Relaxed structures from a DFT study of interstitial O near the interface of orthorhombic Hf0.5Zr0.5O2(100) on amorphous SiO2

They can include metastable forms and reference structures, such as a clean host or a free molecule. Learned potentials proposed many of the starting structures, and made any amorphous part.

A periodic cell (Hf25O174Si37Zr25), relaxed in r2SCAN:
261
Lattice="11.3069 0 0 0.0483 11.343 0 0 0 25.8547" pbc="T T T"
O 9.73 8.019 0.03
O 11.274 10.283 0.021
O 6.781 1.091 0.146
O 2.934 6.031 0.142
O 9.366 1.887 0.247
O 0.391 6.802 0.328
O 5.003 7.67 0.252
O 7.321 8.867 0.301
O 4.913 4.122 0.402
O 2.524 10.955 0.389
Zr 2.477 1.868 0.923
Zr 9.162 4.151 0.941
Hf 1.144 4.99 0.915
Hf 3.609 9.313 1.07
Zr 0.037 8.627 1.196
Zr 4.686 5.852 1.296
Zr 6.881 10.726 1.28
Hf 10.523 0.625 1.423
Hf 5.958 2.796 1.363
Hf 8.285 7.412 1.421
O 8.847 10.761 1.739
O 4.301 1.6 1.758
O 10.966 3.708 1.81
O 6.641 6.201 1.859
O 1.911 8.466 1.887
O 0.99 1.111 2.446
O 7.737 3.338 2.424
O 2.078 3.433 2.418
O 5.371 10.101 2.411
O 8.944 5.624 2.588
O 9.965 7.945 2.576
O 6.528 1.047 2.743
O 3.254 5.606 2.669
O 4.205 7.934 2.669
O 11.082 10.259 2.685
O 0.747 6.139 2.946
O 5.329 4.037 3.008
O 7.535 8.678 2.994
O 3.057 10.737 3.044
O 9.832 1.64 3.094
Zr 4.638 0.528 3.624
Zr 0.306 2.874 3.606
Zr 2.461 7.347 3.628
Zr 7.099 5.132 3.657
Zr 9.312 9.715 3.731
Hf 7.996 1.832 4.02
Hf 3.465 4.096 4.024
Hf 10.353 6.314 4.022
Hf 5.691 8.606 3.971
Hf 1.299 10.903 3.984
O 3.524 2.002 4.451
O 10.368 4.249 4.516
O 5.856 6.543 4.475
O 1.275 8.811 4.506
O 8.126 11.118 4.526
O 0.541 1.301 5.026
O 5.096 10.356 5.037
O 7.331 3.57 5.063
O 2.785 5.829 5.135
O 9.604 8.108 5.07
O 1.713 3.573 5.237
O 8.506 5.843 5.229
O 6.211 1.314 5.337
O 3.975 8.1 5.272
O 10.748 10.401 5.279
O 4.716 4.265 5.723
O 0.218 6.535 5.732
O 6.99 8.826 5.69
O 2.502 11.098 5.729
O 9.2 2.028 5.764
Zr 2.33 1.816 6.295
Zr 9.136 4.098 6.31
Zr 4.598 6.362 6.296
Zr 0.102 8.647 6.284
Zr 6.878 10.907 6.299
Hf 10.394 0.645 6.62
Hf 8.151 7.438 6.603
Hf 3.678 9.694 6.624
Hf 5.885 2.89 6.672
Hf 1.393 5.146 6.675
O 6.456 6.24 7.117
O 1.952 8.573 7.145
O 4.161 1.749 7.193
O 10.977 3.984 7.177
O 8.707 10.845 7.181
O 0.848 1.144 7.607
O 7.645 3.448 7.732
O 3.17 5.669 7.715
O 9.916 7.968 7.658
O 5.426 10.25 7.668
O 11.062 10.23 7.842
O 8.804 5.701 7.859
O 4.3 7.995 7.876
O 6.554 1.169 7.989
O 2.015 3.404 7.965
O 7.531 8.572 8.343
O 9.786 1.763 8.44
O 5.251 3.956 8.444
O 0.77 6.274 8.361
O 3.084 10.829 8.396
Zr 6.951 5.24 8.931
Zr 2.524 7.449 8.903
Zr 9.238 9.75 8.901
Zr 4.765 0.662 8.98
Zr 0.195 2.894 8.974
Hf 10.227 6.437 9.2
Hf 1.24 10.829 9.168
Hf 5.712 8.72 9.305
Hf 7.948 1.945 9.367
Hf 3.436 4.055 9.379
O 5.691 6.62 9.698
O 1.211 8.771 9.67
O 10.323 4.367 9.848
O 3.545 1.979 10.034
O 8.302 11.29 9.993
O 0.661 1.223 10.123
O 2.721 5.839 10.285
O 9.613 8.168 10.251
O 5.179 10.484 10.262
O 7.304 3.719 10.431
O 8.415 5.992 10.419
O 10.725 10.396 10.384
O 6.199 1.476 10.639
O 3.894 8.235 10.568
O 1.611 3.55 10.678
O 11.315 6.555 11.049
O 7.027 8.964 10.96
O 4.657 4.324 11.082
O 9.167 2.218 11.166
O 2.253 10.835 11.162
Zr 9.046 4.292 11.519
Zr 4.432 6.439 11.478
Zr 0.142 8.681 11.475
Zr 2.178 1.553 11.556
Hf 9.982 0.414 11.69
Zr 6.744 10.973 11.699
Hf 1.219 5.265 11.895
Hf 8.233 7.571 11.851
Hf 5.892 3.062 12.116
O 6.368 6.412 12.171
O 1.834 8.237 12.33
Hf 3.334 9.536 12.41
O 0.256 1.474 12.628
O 10.852 3.984 12.571
O 8.462 11.122 12.627
O 2.997 5.811 12.879
O 9.884 8.187 12.893
O 3.45 0.929 13.029
O 8.76 5.82 13.018
O 10.965 10.333 12.977
O 6.085 1.281 13.136
O 5.19 10.389 13.146
O 7.417 3.826 13.247
O 4.597 7.777 13.221
O 1.864 3.236 13.352
Si 0.245 2.844 13.468
O 4.495 3.372 13.606
Si 6.093 7.273 13.59
O 7.288 8.308 13.551
Si 4.815 0.515 13.813
O 0.783 5.841 13.817
Si 10.31 9.279 14.042
Si 7.776 5.171 14.159
O 2.674 9.852 14.272
Si 3.14 3.478 14.445
Si 2.26 6.111 14.373
O 6.452 6.043 14.63
O 0.266 8.697 14.847
O 10.962 2.604 14.908
O 9.149 9.582 15.125
O 2.872 4.866 15.219
O 2.5 7.427 15.256
Si 1.822 8.908 15.262
O 4.842 0.721 15.441
O 8.632 4.97 15.504
O 2.866 2.322 15.57
O 0.266 0.221 16.035
Si 10.961 1.689 16.245
Si 4.163 1.852 16.405
O 9.442 7.313 16.43
O 9.394 1.466 16.627
O 4.991 3.26 16.58
Si 9.117 8.897 16.612
Si 9.377 5.732 16.734
O 1.678 9.502 16.784
O 10.745 4.911 16.999
O 7.466 3.163 17.154
Si 0.413 10.428 17.222
O 0.421 2.553 17.377
O 7.659 9.078 17.371
O 10.314 9.631 17.411
Si 6.066 3.742 17.685
Si 8.547 2.167 17.797
O 3.92 1.331 17.948
Si 10.948 3.757 18.143
O 6.152 5.291 18.144
O 8.681 5.537 18.174
O 7.686 1.028 18.583
O 0.652 11.277 18.58
O 9.578 3.022 18.698
Si 6.944 8.823 18.827
O 5.714 2.913 19.043
Si 7.405 5.836 19.083
O 5.328 8.76 19.081
Si 4.519 1.902 19.346
O 0.419 4.344 19.384
O 7.468 7.411 19.368
O 1.105 6.936 19.645
O 7.393 10.075 19.781
Si 7.149 0.299 19.885
Si 0.868 10.605 20.043
O 5.367 0.623 20.142
O 0.08 9.211 20.155
O 2.314 9.888 20.196
Si 1.049 5.486 20.326
O 3.54 2.538 20.437
O 7.465 5.032 20.481
Si 1.577 8.314 20.508
O 3.214 7.763 20.554
Si 4.633 8.451 20.562
O 2.504 4.909 20.724
O 0.686 0.413 21.202
O 7.821 0.907 21.196
O 5.002 4.574 21.155
Si 3.555 3.931 21.374
O 5.583 7.423 21.398
O 4.857 9.806 21.495
Si 4.675 0.01 21.731
Si 6.504 4.618 21.72
O 0.209 5.573 21.713
O 3.212 0.495 22.054
O 1.131 8.026 22.094
O 6.89 3.141 22.245
Si 1.637 0.657 22.482
Si 7.125 1.584 22.493
O 5.74 0.74 22.7
Si 0.514 6.727 22.813
O 3.38 3.691 22.972
O 6.54 5.662 22.959
Si 5.607 7 22.952
O 1.409 2.139 23.094
O 4.171 6.744 23.641
O 10.467 6.854 23.701
O 1.394 10.932 23.674
O 8.107 1.43 23.758
O 6.307 8.202 23.807
O 1.671 6.268 23.852
Si 2.518 2.86 24.079
Si 2.891 6.983 24.645
O 3.334 1.742 24.899
O 2.733 8.507 25.175
Si 7.978 1.927 25.278
Si 10.244 6.483 25.266
Si 5.953 8.688 25.288
Si 1.231 11.114 25.254
O 1.908 3.604 25.442
O 10.732 4.826 25.508
O 7.491 3.429 25.631
O 5.274 10.12 25.631
O 0.655 1.238 25.763
O 8.693 5.929 25.82

A periodic cell (Hf50O349Si74Zr50), relaxed in HSE06:
523
Lattice="11.3553 11.343 0 -11.2586 11.343 0 0 0 25.8547" pbc="T T T"
O -1.608 7.969 0.013
O -0.111 10.25 0.048
O -1.551 19.323 0.049
O -0.034 21.579 0.073
O 2.894 5.98 0.163
O 4.97 7.629 0.237
O -4.506 12.416 0.18
O 6.795 12.396 0.199
O 2.96 17.349 0.167
O 0.354 6.768 0.319
O -6.318 7.643 0.258
O 7.282 8.837 0.26
O -4.014 8.856 0.278
O -1.937 13.234 0.287
O 9.369 13.219 0.299
O 0.421 18.125 0.34
O -8.837 10.923 0.396
O 2.443 10.892 0.392
O -6.352 15.47 0.408
O 4.972 15.483 0.415
Hf 1.101 4.954 0.942
Zr -2.188 4.113 0.961
Hf 3.566 9.269 1.042
Zr -8.836 13.169 0.952
Zr 2.46 13.155 1.002
Zr -2.124 15.468 0.966
Hf 1.175 16.319 0.976
Hf -7.724 9.3 1.083
Zr -0.009 8.587 1.2
Zr 0.048 19.926 1.236
Zr 4.658 5.828 1.309
Zr -4.467 10.699 1.288
Zr 6.84 10.673 1.299
Zr 4.71 17.179 1.322
Hf -3.069 7.391 1.411
Hf -0.797 11.943 1.446
Hf 10.521 11.937 1.446
Hf -5.337 14.126 1.371
Hf 5.968 14.122 1.375
Hf -3.022 18.737 1.416
O -0.392 3.703 1.846
O 8.799 10.744 1.764
O -2.513 10.752 1.76
O -7.01 12.956 1.787
O 4.296 12.972 1.816
O -4.703 6.204 1.888
O 1.863 8.45 1.881
O -0.331 15.058 1.856
O -4.658 17.543 1.877
O 1.928 19.805 1.897
O 2.022 3.408 2.431
O -5.978 10.088 2.414
O 5.312 10.094 2.412
O -3.563 14.672 2.439
O 7.737 14.669 2.44
O 0.94 1.089 2.462
O 0.972 12.432 2.473
O 2.068 14.739 2.471
O -2.41 5.605 2.595
O -1.394 7.928 2.562
O -2.363 16.954 2.598
O -1.355 19.274 2.586
O 3.211 5.589 2.664
O -7.14 7.909 2.675
O 4.156 7.919 2.656
O -0.275 10.227 2.691
O 3.234 16.924 2.654
O -0.225 21.573 2.707
O -4.779 12.37 2.75
O 6.529 12.362 2.762
O 0.711 6.147 2.937
O 0.755 17.508 2.945
O -3.81 8.686 2.973
O 7.483 8.709 2.955
O -8.282 10.743 3.04
O 3.012 10.769 3.046
O -5.962 15.395 3
O 5.341 15.407 3.006
O -1.508 1.628 3.11
O -1.465 12.978 3.108
Zr 0.26 2.85 3.618
Zr 2.421 7.328 3.614
Zr -6.66 11.857 3.623
Zr 4.643 11.859 3.63
Zr 0.302 14.195 3.633
Zr 2.477 18.673 3.628
Zr -4.241 5.121 3.664
Zr -2.038 9.695 3.728
Zr 9.269 9.701 3.735
Zr -4.196 16.463 3.659
Hf 3.43 4.082 4.02
Hf -0.993 6.299 4.018
Hf -5.646 8.593 3.973
Hf 5.647 8.598 3.964
Hf -10.042 10.884 3.991
Hf 1.255 10.883 3.992
Hf -3.305 13.16 4.026
Hf 8.003 13.158 4.029
Hf 3.479 15.425 4.029
Hf -0.95 17.649 4.031
O -0.954 4.246 4.526
O -5.464 6.54 4.486
O 5.838 6.545 4.471
O 1.259 8.799 4.503
O -3.196 11.109 4.532
O 8.114 11.111 4.542
O -7.744 13.339 4.465
O 3.571 13.345 4.486
O -0.906 15.595 4.532
O 1.312 20.142 4.512
O 0.518 1.287 5.028
O -6.233 10.348 5.031
O 5.071 10.349 5.036
O 0.563 12.63 5.038
O 2.758 5.822 5.119
O -1.728 8.096 5.055
O -3.955 14.908 5.06
O 7.353 14.906 5.064
O 2.811 17.164 5.124
O -1.683 19.444 5.066
O 1.687 3.555 5.228
O -2.825 5.828 5.227
O 1.734 14.899 5.244
O -2.779 17.173 5.225
O -7.348 8.083 5.274
O 3.952 8.087 5.257
O -0.587 10.382 5.275
O -5.061 12.642 5.338
O -0.533 21.725 5.278
O 6.252 12.641 5.354
O 0.195 6.542 5.713
O -4.328 8.832 5.671
O 6.975 8.833 5.662
O -8.821 11.1 5.717
O 2.479 11.103 5.72
O -6.565 15.617 5.704
O 4.745 15.618 5.719
O 0.244 17.886 5.722
O -2.077 13.379 5.754
O 9.231 13.38 5.757
Zr -2.196 4.088 6.303
Zr 4.575 6.354 6.277
Zr 0.076 8.636 6.269
Zr -4.448 10.896 6.288
Zr 6.859 10.892 6.293
Zr -8.95 13.148 6.284
Zr 2.359 13.15 6.293
Zr -2.149 15.432 6.304
Zr 4.627 17.693 6.291
Zr 0.128 19.98 6.278
Hf -3.181 7.434 6.594
Hf -7.653 9.686 6.616
Hf 3.652 9.69 6.61
Hf -0.89 11.983 6.615
Hf 10.417 11.983 6.612
Hf -3.137 18.78 6.592
Hf 1.364 5.144 6.653
Hf -5.401 14.231 6.659
Hf 5.908 14.23 6.671
Hf 1.414 16.487 6.666
O -4.879 6.257 7.119
O 1.923 8.583 7.127
O -4.831 17.594 7.101
O 1.972 19.927 7.142
O -0.361 3.999 7.172
O -2.628 10.857 7.18
O 8.678 10.86 7.184
O -7.126 13.107 7.19
O 4.181 13.11 7.201
O -0.315 15.347 7.18
O 0.826 1.145 7.59
O -1.413 7.972 7.639
O -5.9 10.249 7.649
O 0.875 12.493 7.603
O -1.366 19.312 7.644
O 3.144 5.675 7.684
O 5.404 10.254 7.657
O -3.635 14.792 7.711
O 7.674 14.794 7.722
O 3.194 17.02 7.695
O -2.533 5.705 7.845
O 4.272 7.998 7.85
O -0.273 10.233 7.827
O -2.488 17.047 7.843
O -0.226 21.572 7.827
O 1.984 3.406 7.932
O -7.037 7.997 7.875
O 2.034 14.755 7.946
O -4.737 12.518 7.972
O 6.565 12.521 7.994
O 0.756 6.292 8.329
O -3.784 8.589 8.321
O 7.518 8.595 8.311
O 0.806 17.631 8.344
O -1.533 1.781 8.42
O -8.235 10.841 8.37
O 3.068 10.841 8.369
O -1.484 13.123 8.417
O -6.017 15.323 8.406
O 5.294 15.326 8.423
Zr 0.175 2.898 8.947
Zr -4.366 5.239 8.917
Zr 2.496 7.458 8.864
Zr -2.083 9.753 8.884
Zr 9.221 9.755 8.883
Zr -4.324 16.58 8.904
Zr 2.55 18.791 8.887
Zr -6.512 11.996 8.956
Zr 4.785 12.001 8.968
Zr 0.226 14.245 8.955
Hf -10.084 10.832 9.143
Hf 1.22 10.847 9.149
Hf -1.094 6.437 9.179
Hf -1.051 17.777 9.181
Hf 3.418 4.057 9.334
Hf -5.6 8.719 9.288
Hf 5.699 8.732 9.276
Hf -3.324 13.283 9.34
Hf 7.98 13.292 9.353
Hf 3.475 15.399 9.355
O 1.21 8.792 9.647
O -5.602 6.629 9.69
O 5.698 6.637 9.657
O 1.261 20.126 9.658
O -0.984 4.378 9.826
O -0.943 15.717 9.837
O -3.004 11.295 9.967
O 8.315 11.307 9.975
O -7.707 13.333 10.003
O 3.584 13.333 10
O 0.649 1.23 10.093
O 0.676 12.582 10.111
O 2.72 5.848 10.237
O -1.701 8.176 10.229
O -6.13 10.484 10.234
O -1.66 19.518 10.227
O 5.161 10.491 10.251
O 2.78 17.189 10.257
O -2.888 5.994 10.402
O -0.591 10.401 10.364
O -3.957 15.063 10.388
O 7.354 15.074 10.414
O -2.849 17.334 10.397
O -0.542 21.738 10.354
O 3.879 8.229 10.505
O 1.611 3.559 10.621
O -7.413 8.221 10.556
O -5.063 12.806 10.605
O 6.248 12.821 10.64
O 1.651 14.904 10.631
O -4.279 8.976 10.939
O 7.029 8.999 10.921
O 0.013 6.578 11.007
O -6.597 15.691 11.019
O 0.048 17.92 11.012
O -2.139 2.243 11.135
O -9.039 10.86 11.114
O 2.267 10.882 11.112
O -2.106 13.577 11.142
O 4.711 15.673 11.052
Zr 4.437 6.441 11.407
Zr 0.127 8.689 11.438
Zr 0.168 20.03 11.444
Zr -2.261 4.304 11.493
Zr -9.083 12.906 11.507
Zr 2.217 12.922 11.519
Zr -2.228 15.639 11.493
Zr 4.503 17.772 11.454
Hf 10.023 11.778 11.648
Zr -4.564 10.978 11.672
Zr 6.732 10.995 11.688
Hf -1.272 11.78 11.668
Hf 1.232 5.285 11.842
Hf -3.07 7.581 11.836
Hf 1.27 16.629 11.849
Hf -3.035 18.936 11.818
O 6.362 6.472 12.108
Hf -5.39 14.39 12.053
Hf 5.957 14.422 12.116
O -4.922 6.406 12.156
O 1.819 8.274 12.277
Hf -7.972 9.527 12.33
Hf 3.347 9.537 12.308
O 1.854 19.609 12.291
O -0.439 4.015 12.512
O -0.416 15.353 12.541
O 0.267 1.506 12.583
O -2.852 11.144 12.587
O 8.449 11.163 12.589
O 0.311 12.858 12.613
O 3.012 5.842 12.813
O 3.04 17.191 12.825
O -1.411 8.21 12.879
O -0.342 10.356 12.943
O -1.392 19.567 12.878
O -0.3 21.704 12.923
O -2.521 5.833 12.992
O -7.805 12.328 12.965
O 3.504 12.374 12.978
O -2.542 17.182 12.984
O 4.578 7.827 13.114
O -6.143 10.402 13.075
O 5.157 10.44 13.086
O -5.189 12.623 13.106
O 6.121 12.65 13.145
O -6.69 7.76 13.191
O -3.885 15.196 13.164
O 7.508 15.185 13.23
O 1.892 3.285 13.268
O 1.94 14.647 13.275
Si 0.28 2.885 13.399
Si 0.329 14.239 13.431
Si 6.061 7.333 13.517
O -4.014 8.315 13.525
O 7.264 8.351 13.513
O -6.743 14.765 13.532
Si -5.196 7.267 13.571
O 4.582 14.802 13.579
O 0.812 5.87 13.763
Si -6.47 11.859 13.767
Si 4.827 11.891 13.791
O 0.836 17.223 13.753
Si -0.964 9.3 14.018
Si -0.954 20.677 14.005
Si -3.485 5.185 14.148
Si -3.59 16.548 14.073
O -8.629 9.881 14.19
O 2.707 9.89 14.173
Si 2.288 6.144 14.306
Si 2.304 17.499 14.315
Si 3.168 3.524 14.37
Si 3.213 14.891 14.386
O -4.909 17.425 14.536
O -4.807 6.054 14.616
O 0.317 8.745 14.814
O 0.308 20.107 14.82
O -0.264 2.68 14.854
O -0.161 14.028 14.905
O -2.088 9.603 15.14
O 9.163 9.706 15.089
O 2.907 4.907 15.152
O 2.547 7.462 15.175
Si 1.885 8.947 15.174
O 2.934 16.271 15.165
O 2.539 18.813 15.193
Si 1.88 20.297 15.188
O -6.488 12.011 15.392
O 4.8 12.044 15.419
O -2.61 5.004 15.491
O -8.357 13.723 15.483
O 2.933 13.75 15.502
O -2.809 16.351 15.458
O -10.91 11.631 15.972
O 0.454 11.656 16.016
Si -0.227 1.772 16.186
Si -0.139 13.134 16.243
Si -7.117 13.177 16.357
Si 4.165 13.206 16.39
O -1.993 18.775 16.356
O -1.759 7.353 16.467
O -6.115 14.46 16.52
O -0.54 16.453 16.459
Si -2.062 8.943 16.634
O 9.582 12.941 16.601
O 5.155 14.493 16.577
Si -2.01 17.185 16.588
Si -2.154 20.375 16.576
Si -1.876 5.766 16.73
O 1.805 9.548 16.696
O -1.683 12.941 16.655
O 1.781 20.893 16.712
O -0.479 5.007 17.039
Si 0.533 21.83 17.143
Si 0.58 10.495 17.163
O 0.583 2.639 17.283
O -3.482 9.138 17.438
O 7.703 9.278 17.399
O -0.826 9.688 17.394
O 0.654 13.969 17.379
O -3.69 14.404 17.399
O 7.582 14.364 17.405
O -0.876 21.02 17.354
O 0.084 16.545 17.745
Si -5.168 14.903 17.753
Si 6.126 14.888 17.808
O -7.554 12.746 17.862
O 3.719 12.776 17.896
Si -2.485 13.507 17.927
Si 8.817 13.487 17.906
Si -0.174 3.811 18.104
O -2.642 5.547 18.119
O -5.103 16.487 18.109
O -2.546 16.89 18.07
O 6.186 16.459 18.217
Si 0.008 15.031 18.406
O -10.573 11.333 18.506
O 0.891 11.313 18.529
O -1.501 3.089 18.721
O 8.304 12.222 18.743
O -3.101 12.265 18.734
O -1.444 14.413 18.794
Si -4.176 8.89 18.909
Si 7.045 8.93 18.867
Si -3.918 5.784 19.042
O -5.684 14.093 19.049
Si -3.863 17.149 18.956
O 5.642 14.037 19.089
O 7.355 7.387 19.175
O -5.787 9.025 19.203
O 5.438 9.015 19.187
O 0.721 4.332 19.313
O -3.935 7.358 19.308
Si -6.987 13.185 19.335
Si 4.311 13.173 19.373
O 1.305 6.89 19.704
O 0.868 15.331 19.718
O 1.395 18.049 19.76
O -3.449 9.923 19.917
O 7.729 9.94 19.924
O 0.764 20.598 19.901
Si 0.368 10.932 20.009
Si 8.555 11.315 20.046
Si -2.753 11.369 20.024
Si 0.387 22.151 19.984
O 0.593 9.357 20.091
O 4.716 11.823 20.132
O -6.543 11.864 20.125
O -1.181 11.231 20.165
O 10.086 10.952 20.251
Si 1.196 5.42 20.372
O -8.148 8.564 20.43
O -7.945 13.992 20.378
O -3.772 16.434 20.395
O -3.761 5.058 20.469
O 3.104 8.698 20.472
O 3.413 13.994 20.46
Si 1.659 19.447 20.54
Si 1.569 8.212 20.601
Si -6.555 8.735 20.625
Si 4.71 8.766 20.633
Si 1.3 16.635 20.55
O 2.663 5.084 20.919
O -10.233 11.629 21.148
O 2.778 16.416 21.124
O 1.116 11.763 21.156
O -6.158 15.682 21.224
O -3.244 12.162 21.314
O 8.121 12.189 21.307
O 5.227 15.654 21.273
Si 3.587 3.884 21.426
O -5.995 7.42 21.388
O 5.235 7.422 21.367
Si 3.725 15.199 21.531
O 0.215 5.493 21.665
O -6.231 9.917 21.689
O 5.108 9.915 21.707
Si -6.555 11.487 21.704
Si 4.764 11.48 21.718
Si 6.727 15.938 21.748
Si -4.644 15.95 21.668
O 0.275 16.809 21.788
O 1.065 7.918 22.114
O 1.083 19.284 22.053
O -3.994 14.579 22.196
O 7.379 14.574 22.293
O -7.974 11.734 22.374
O 3.363 11.727 22.429
Si -4.005 12.991 22.428
Si 7.346 12.976 22.444
O -5.501 12.394 22.526
O 5.839 12.401 22.493
Si -9.55 11.922 22.568
Si 1.792 11.982 22.591
Si 0.469 6.589 22.839
O -4.715 17.085 22.825
O -4.727 5.744 22.888
Si -5.761 6.996 22.933
Si 5.504 6.986 22.906
Si 0.523 17.99 22.87
O 3.351 3.628 23.012
O 1.391 2.063 23.137
O 3.551 14.931 23.123
O 1.51 13.465 23.178
O 4.128 6.636 23.663
O -0.889 6.733 23.693
O -10.044 10.868 23.704
O 1.244 10.918 23.694
O 4.208 18.011 23.68
O -0.83 18.144 23.725
O -5.075 8.206 23.785
O 6.202 8.183 23.766
O 8.139 12.688 23.827
O -3.177 12.763 23.801
O 1.642 6.188 23.858
O 1.713 17.626 23.876
Si 2.488 2.808 24.118
Si 2.611 14.154 24.192
Si 2.859 6.909 24.666
Si 2.944 18.301 24.686
O 3.368 13.025 25.038
O -7.96 13.057 24.967
O 2.701 8.439 25.155
O 2.789 19.827 25.182
Si -1.103 6.427 25.285
Si -5.392 8.673 25.28
Si 5.904 8.657 25.263
Si -10.145 11.073 25.286
Si 1.143 11.088 25.28
Si 7.986 13.225 25.314
Si -3.319 13.259 25.302
Si -1.037 17.789 25.306
O 1.858 3.555 25.472
O -0.619 4.784 25.54
O 1.958 14.903 25.531
O 5.228 10.079 25.644
O -0.545 16.146 25.553
O -6.065 10.098 25.654
O 7.503 14.73 25.658
O -3.802 14.757 25.667
O 0.598 1.196 25.792
O -2.652 5.886 25.84
O 0.646 12.552 25.807
O -2.588 17.238 25.843
